Simulation summary

HSE predicts that Y2IrAuC (space group P4/mmm) has a volume of 19.2 Å³ per atom.